Computed values

monoclinic In₃GaAl₃P₇ (Cm, No. 8), neutral vacancy on the phosphorus sublattice (V_P) (site 3 of 7), 42-atom cell, from the pure elements by DFT (LDA) (remark: doubtful: it includes the strain energy of another functional's geometry) -> E_form 4.00 eV
tetragonal AgCuTl₂Cl₆ (I4/mmm, No. 139), neutral vacancy on the chlorine sublattice (V_Cl) (site 2 of 2), 30-atom cell, from the pure elements by r²SCAN+SOC (remark: doubtful: it includes the strain energy of another functional's geometry) -> E_form 1.16 eV
tetragonal RuIr₃ (P4/mmm, No. 123), neutral vacancy on the ruthenium sublattice (V_Ru), 32-atom cell, Ir-rich by PET-OMAD-S (machine-learned potential) -> E_form 2.28 eV
Cd6SSe5 (P31m), neutral Se vacancy (site 2 of 2), 36-atom cell, from the pure elements by r²SCAN+D4 (remark: doubtful: it includes the strain energy of another functional's geometry) -> E_form 3.31 eV